Simulation summary

Q: What does r2SCAN+rVV10 give for TDMAHf adsorbed on clean GaP(110) (adsorbed as the whole molecule, 0.80 per square nanometre)?
A: The deformation energy of the surface is 1.14 eV, the deformation energy of the adsorbate is 2.78 eV, the interaction energy of the deformed adsorbate and surface is -6.30 eV and the nonlocal dispersion term of the adsorption energy is -0.93 eV.